Compound	System	Theory	Remark	Result
(1̄11) face of monoclinic-phase HfO₂ hydroxylated to 2.3 terminal and 2.3 bridging OH nm⁻² with 2.3 coadsorbed H₂O nm⁻²	F atom (in C4F5; bonded to C; F-C 1.31 Å; one of 2 alike) of reacted hexafluorobutadiene (split into F (on Hf) and C4F5 (on O)), coverage 0.76 per nm²	r²SCAN ΔSCF on r²SCAN+rVV10 geometries	its lab check passed, but had no case like this; other products may be lower	core-level F 1s binding energy (from the vacuum level of the adsorbate-free surface, calibrated to one measured line) 693.00 eV
amorphous SiO2 on amorphous InGaZnO4 (model 2)	added F atom (bonded to 1 Si at 1.62 Å; 0.3 Å into the amorphous InGaZnO4 from the interface) at an O vacancy with added H and F (charge +2; 0.9 Å into the amorphous InGaZnO4 from the interface) in a stack	HSE06 ΔSCF	atoms' shifts narrowly missed their lab check; one small model of the interface	core-level F 1s binding energy (from the valence band maximum of amorphous InGaZnO4, calibrated to one measured line) 685.54 eV
AlN(0001) with 0.75 F per top-layer Al atom	surface F atom (bonded to Al; 0.1 Å below the adsorbate-free surface's top heavy atom; F-Al 1.66 Å; one of 4 alike) beside intact adsorbed aniline, coverage 1.00 per nm²	HSE06 ΔSCF on r²SCAN+rVV10 geometries	its lab check passed, but had no case like this; the slab has an unscreened polarization field; the slab's own field lowers the top's lines by roughly 0.55 eV against the substrate's; a bond of the surface opens	core-level F 1s binding energy (from the vacuum level of the adsorbate-free surface, calibrated to one measured line) 690.27 eV
amorphous Al2O3 with 7.2 OH per nm²	F atom (in a molecule with no bond to the surface; bonded to C; F-C 1.35 Å; one of 2 alike) of intact adsorbed hexafluorobutadiene, coverage 0.90 per nm²	HSE06 ΔSCF on r²SCAN+rVV10 geometries	its lab check passed, but had no case like this; one small patch, and a learned potential made the glass; the surface is metastable, as it has a lower form	core-level F 1s binding energy (from the vacuum level of the adsorbate-free surface, calibrated to one measured line) 692.52 eV